Simulation summary

At the r2SCAN+U level, InCrF6 in R-3 shows a local magnetic moment on Cr of 2.42 Bohr magnetons.

At the DFT-r2SCAN level, trigonal PdZn₂Rb₃F₉ in P3̄m1 shows a CBM effective mass of 3.10 m0.

According to DFT-r2SCAN, orthorhombic Ga₃In₃Y₂ in Pmmm has an imaginary part of the dielectric constant due to interband transitions at 0.5 eV of 59, an imaginary part of the dielectric constant due to interband transitions at 0.75 eV of 26, an imaginary part of the dielectric constant due to interband transitions at 1 eV of 35, an imaginary part of the dielectric constant due to interband transitions at 1.25 eV of 40, an imaginary part of the dielectric constant due to interband transitions at 1.5 eV of 39 and an imaginary part of the dielectric constant due to interband transitions at 2 eV of 28.

At the DFT-r2SCAN level, tetragonal In₂La₂Ba in P4/mbm shows a closest La–La contact distance of 3.21 Å, a La–In nearest-neighbor distance of 3.35 Å and a closest Ba–Ba contact distance of 3.67 Å.

At the DFT-r2SCAN level, LiNbTe3O12 in P2 shows a ΔEf of -1.46 eV per atom.

According to DFT-r2SCAN, FeGeSe in P21/c has an elastic stiffness C11 of 225 GPa, an elastic stiffness C12 of 35.9 GPa, an elastic stiffness C13 of 84.2 GPa, an elastic stiffness C22 of 299 GPa, an elastic stiffness C23 of 65.1 GPa and an elastic stiffness C33 of 271 GPa.

According to DFT-r2SCAN, tetragonal Ir₃VLa₂P₄ in P4̄m2 has a volume dependence of the magnetic moment, ∂ln m/∂ln V of 1.01 and an inverse volume compressibility of 158 GPa.

According to DFT-r2SCAN, tetragonal AuPd₅Y₂ in I4/mmm has an ε1 at 633 nm of 13 and an imaginary part of the relative permittivity at 633 nm of 27.

According to r2SCAN+rVV10, monoclinic Hg₃Rb₂I₈ in Cm has a mean atomic volume of 43.2 Å3/atom.

According to DFT-r2SCAN, tetragonal AuCuV₂ in P4mm has a ħω_p of 1.58 eV, a Fermi-surface rms average of vF of 3.40 ×10⁵ m/s, a ρ0λ product of 71.9 ×10⁻¹⁶ Ω m², a smallest principal plasma frequency of 1.35 eV, a plasma frequency along the direction where it is highest of 1.68 eV and a ρλ product along the best axis of 64.5 ×10⁻¹⁶ Ω m².

At the r2SCAN+U level, Ac2MnScO6 in P4/mmm shows a ΔEf of -3.42 eV per atom.

According to DFT-r2SCAN, Mg2RhIn3 in P63/mmc has a DOS(EF) of 0.37 per eV per atom.